DFT results

crystal	symmetry	case	method	remark	result
rhombohedral Ca2AlBiO6	R3	-	DFT-PBEsol	-	formation energy from the elements -2.36 eV/atom
orthorhombic cobalt monoboride (CoB)	Pnma	+0.8% biaxial strain in the (001) plane	DFT-r2SCAN	without LO-TO splitting	highest-frequency Γ mode without LO–TO splitting 716 cm⁻¹
NaBa2AgBr6	R3	at 2 GPa	DFT-PBEsol	-	average volume per atom 28.9 A^3/atom
tetragonal TiPd2	I4/mmm	+3% uniaxial strain along [100], other dimensions held	EAM (force field)	-	lowest zone-centre optic mode frequency (negative when imaginary) 147.1 cm⁻¹